compound	case	theory	remark	+1/0 CTL with respect to the VBM of Ge [eV]	E_CBM(Ge) − ε(+1/0) [eV]	thermodynamic transition level ε(+1/0) relative to the valence band maximum of amorphous GeO2 [eV]	energy from the +1/0 transition level up to the amorphous GeO2 CBM [eV]
interstitial H near the interface of GeO2 on Ge(001)	4.2 Å into the Ge from interface 1, bonded to 2 Ge at charge +1, bonded to 1 Ge at charge -1	HSE06 hybrid DFT	one site in one model; a metastable level; this method missed its lab check	0.38	0.29	3.92	1.27